Si0.5Ge0.5(100)-(2×1) with the dangling bond of each dimer atom saturated by one H, reaction GeH4 → GeH3* + H* (opening one of the surface's Si-Ge bonds), 1.22 nm² cell by r2SCAN+rVV10 (remark: one random arrangement of the alloy) → length of the new Ge-Ge bond in the product 2.42 Å, length of the H-Si bond created by the reaction, measured in the product 1.49 Å